amorphous oxide with a metal composition of In:Ga:Zn = 4:1:1, Ga atom (neighbours O at 1.82, 1.83, 1.84 and 1.98 Å; nearest metal Ga at 3.11 Å; 2.52 Å from the defect) at interstitial H (charge +1; as a hydroxyl; nearest metals Zn at 2.4 Å, Ga at 2.5 Å, In at 2.6 Å, In at 2.8 Å and In at 2.9 Å)
functional: HSE06 ΔSCF on r2SCAN geometries
remark: not checked against measurements; a learned potential made the glass; without the cell's charged background, about 0.2 eV higher per unit of positive charge
Ga 2p XPS binding energy shift vs. the mean over Ga atoms in the defect-free film: 0.62 eV

cubic CaF$_{2}$ (No. 225), Si hopping between interstitial positions, path: the lowest for long-range travel, charge 0
functional: HSE06
remark: a rival form or path lies close; not checked against measurements
lowest eigenvalue of the saddle-point elastic dipole tensor relative to the orientation-averaged ground state (positive for lattice expansion): -4.5 eV
intermediate principal component of the activation elastic dipole, saddle point minus orientation-averaged ground state (positive if it expands the crystal): -1.4 eV
max. principal value of the migration dipole tensor, transition state minus orientational average of the ground state (> 0 for expansion): 8.6 eV

monoclinic ZrO$_{2}$, Ni interstitial defect, defect charge +2, conc. 1E20 cm-3, w/o free-carrier scattering, directional avg.
functional: HSE06 (partly with r2SCAN force constants) + T-matrix and Boltzmann transport
remark: the same calculation in r2SCAN missed its lab check on dopants that give free carriers; the defect's scattering is probably a little low; the host's anharmonic force constants fit less well than usual
thermal conductivity (lattice part, 200 K): 14.1 W/mK
thermal conductivity (lattice part, 400 K): 7.24 W/mK
thermal conductivity (lattice part, 600 K): 5.13 W/mK

carbon substituting for silicon with added hydrogen close to the interface of SiO$_{2}$ with the (0001) and (000-1) faces of 4H-SiC, at a depth of 3.8 Å in 4H-SiC, measured from interface 2 between its C face (000$\bar{1}$) and SiO$_{2}$
functional: HISS
remark: one site in one model; the passivant doesn't stay bonded at the defect; the same calculation in HSE06 missed its lab check
E$_{t}$ − E$_{v}$ (+1/0), 4H-SiC: 1.61 eV
E$_{t}$ − E$_{v}$ (0/-1), 4H-SiC: 3.12 eV

amorphous Ga-Zn oxide (Ga:Zn = 1:5), O atom (bonded to 4 Zn; 3.69 Å from the defect) at an O vacancy holding two H (charge +2; as one H on metal and a hydroxyl; the missing O was bonded to 1 Ga and 3 Zn; nearest metals Ga at 1.8 Å, Zn at 1.9 Å, Zn at 2.5 Å, Ga at 3.2 Å and Zn at 3.2 Å)
functional: r2SCAN
remark: such values missed their lab check; a learned potential made the glass
¹⁷O quadrupole coupling C_Q (eQV_zz/h): 2.44 MHz
asymmetry parameter η of the electric field gradient tensor: 0.27

Br adsorbed on clean Ag(111), coverage 10.4 nm⁻², removal of one surface atom as AgBr(g), surface area of 0.86 nm² per cell
functional: rev-vdW-DF2//r2SCAN+rVV10
remark: not checked against measurements; a rebuilt layer, which a real surface needn't reach; an upper bound
E$_{removal}$ (easiest site found, any ligands from the surface): 1.80 eV

cubic Ge (No. 227), Ti substituting for Ge at the 90° Shockley partial, Burgers vector 1/6⟨112⟩, line along ⟨110⟩, glide plane (111), core structure: glide set, with the single-period reconstruction, one defect per 16.1 Å of line
functional: HSE06 on r2SCAN geometries
remark: the same calculation in r2SCAN missed its lab check in Si; the clean core has a lower form, which was corrected for; an electronic state is unsure
defect–dislocation interaction energy, attraction counted as positive, Fermi energy 0.04 eV above the valence band edge: 1.24 eV
defect–dislocation interaction energy, attraction counted as positive, Fermi energy 0.61 eV above the valence band edge: 1.35 eV

amorphous In-Ga oxide (In:Ga = 1:5), O atom (bonded to 3 Ga; 2.64 Å from the defect) at an O vacancy (charge +2; the missing O was bonded to 4 Ga; nearest metals Ga at 2.1 Å, Ga at 2.3 Å, Ga at 2.4 Å, Ga at 2.7 Å and Ga at 3.1 Å)
functional: r2SCAN
remark: not checked against measurements; a learned potential made the glass; includes a lasting rearrangement of the glass; without the cell's charged background, about 0.2 eV higher per unit of positive charge; with the core hole its sign may differ
initial-state O 1s core-level shift (CLS) from the mean O binding energy in the defect-free film: 0.66 eV
initial-state chemical shift of the O 1s XPS binding energy from the same atom's defect-free value: 0.33 eV

hexagonal ZrB$_{2}$ (No. 191), vacancy-assisted Li migration, Zr-site species + V_Zr pair, chemical-potential range cut off by elemental precipitation or spontaneous vacancies, stability against other compounds not imposed
functional: optB86b-vdW on r2SCAN geometries
remark: the same calculation in r2SCAN missed its lab check; may not be converged with the cell's size; a lower, disordered structure isn't counted; diffusion in real samples may be far faster
Zr-rich activation energy for diffusion via equilibrium vacancies: 10.29 eV
B-rich activation energy for diffusion via equilibrium vacancies: 7.13 eV

bare tetragonal SrTiO3(001), TiO2-ended, ordered monolayer of the alcohol C12H26O (R-OH → RO* + H*, R = dodecyl, H* on a surface anion), surface density 3.3 molecules per nm², 1 in each cell
functional: BEEF-vdW on rev-vdW-DF2 geometries
remark: this kind of calculation missed its lab check; such changes were mostly too negative
coating-induced vacuum level shift without band bending: -0.59 eV

orthorhombic Rh$_{2}$Si (No. 62), off-center N on the Si site
functional: PBEsol
remark: not checked against measurements
formation energy relative to the most stable N site in the extreme Si-rich limit, where a native defect has zero formation energy: 2.12 eV

Ti–O bond cleavage in Ti(OH)F$_{2}$-OTi(OH)$_{3}$ (a cluster model of TiO$_{2}$) by H$_{2}$O$_{2}$ in aqueous solution with the reagent's O–O bond left intact, 3 additional explicit water molecules, 1 M etchant, pathway in which the metal first binds the incoming group
functional: ωB97M-V/SMD//B3LYP-D4
remark: this method missed its lab check; includes the metal's uptake of water; the metal may hold too few waters; forms with a further bridge, which can be much lower, were left out
INT3 ΔE$_{el}$ vs. isolated reactants (bond intact, new non-water group bound to the metal): -135.7 kJ mol⁻¹
electronic energy of TS4 (Ti–O bond cleavage) relative to the separated reactants: -94.7 kJ mol⁻¹
electronic energy ΔE of the product complex referenced to the free reactants: -114.9 kJ mol⁻¹